Crystal, Symmetry, System, Method, Remark, Result
Li2PtSb, F-43m, -, r2SCAN meta-GGA, -, a-axis lattice constant 6.309 Å
SiO2/Si(001) (model 2), -, O atom (bonded to 2 Si at 1.59 to 1.60 Å with an angle of 168°; 1.5 Å from the defect's centre; 0.3 Å into the amorphous SiO2 from the interface) at a regular Si-Si bond with added H and Cl (charge 0; 1.0 Å into the Si from the interface) in a stack, PBEsol ΔSCF on HSE06 geometries, atoms' shifts narrowly missed their lab check; one small model of the interface, "O 1s binding energy shift relative to the average inside the defect-free amorphous SiO2 -0.43 eV; O 1s ΔBE (initial-state part, ref. mean BE inside a-SiO2 without the defect) 0.25 eV; O 1s binding energy shift arising from final-state effects, relative to the average line inside the amorphous SiO2 in the absence of the defect -0.68 eV"